Compound & Symmetry & System & Functional & D(E) averaged from about 0.2 eV below to about 0.2 eV above E$_F$ [states/eV per atom] & Average Fermi velocity [10⁵ m/s] & Degree of spin polarisation around E$_F$ [%] & Maximum spin magnetic moment on a single atom [μB] & Strain energy [meV per atom] & σ$_{uniaxial}$ (tensile > 0) [GPa] \\
\hline
cubic Tb$_3$Al & Pm$\bar{3}$m & under uniaxial strain of +2% in the [111] direction & PBE & 4.260 & 0.760 & -72.64 & 5.738 & 2.751 & 1.605 \\